wurtzite MgTe (P63mc, No. 186) by vdW-DF2 → computed minimum vertical gap between the valence and conduction bands 2.09 eV [measured: band gap = 3.49 eV (β, wurtzite, direct)]
β-Bi2Mo2O9 by LDA → computed minimum vertical gap between the valence and conduction bands 2.47 eV [measured: optical gap = 2.7 eV (direct transition assumed, diffuse reflectance Tauc plot)]
rock-salt NaCl (Fm-3m), on the r2SCAN structure by HISS → computed minimum vertical gap between the valence and conduction bands 7.29 eV [measured: band gap = 8.8 eV (cubic)]
pyrite-type NiS2 (Pa-3), on the r2SCAN structure by CAM-B3LYP → computed minimum vertical gap between the valence and conduction bands 5.38 eV